According to PBEsol on r²SCAN+rVV10 geometries, the short-circuited Mo(110)/Pca2_1-Hf0.5Zr0.5O2(001)/Mo(110) heterostructure (8 cation planes thick, ordered alloy, bcc Mo strained to fit the film, single domain, polarization counted from cubic fluorite, with Si in place of all the outermost cations at its top interface, polarized away from the top interface) (remark: not checked against measurements) has an n-type Schottky barrier shift at the top interface with respect to the stoichiometric case of -0.11 eV.